Computed values

polar orthorhombic (Pca21) ZrO2 with Ti on 6.25% of the cation sites, (001) film at -2% biaxial strain, one quasi-random Zr30Ti2O64 cell, uniform polarization reversal with oxygen crossing the cation planes, through Pbcm | r²SCAN+rVV10 | mean distance moved by the anions relative to the cations: 0.672 Å | average effective charge carried by an anion during switching: -1.96 e
polar orthorhombic (Pca21) Hf0.25Zr0.75O2 with Ce on 6.25% of the cation sites, stress-free, one quasi-random Zr23Hf7Ce2O64 cell, uniform polarization reversal with the polar and spacer layers swapping roles | r²SCAN+rVV10 | mean distance moved by the anions relative to the cations: 0.560 Å | average effective charge carried by an anion during switching: -1.96 e